Simulation summary

* BeHg₂PbS₄ (P4̄2m, tetragonal): DFT-PBEsol (remark: doubtful: the cell and its end members may not have kept one structure) alloy formation enthalpy from the P4̄3m parent compounds BeHg₃S₄ and BePb₃S₄ 14.17 meV atom⁻¹